First-principles data

Ba-Sr-Mg compound Ba6SrMg2 in C2/m, No. 12 by r2SCAN -> electronic DOS at the Fermi energy 0.78 per eV per atom
Nb5Mo4Ru in P4/mmm by r2SCAN -> electronic DOS at the Fermi energy 0.48 per eV per atom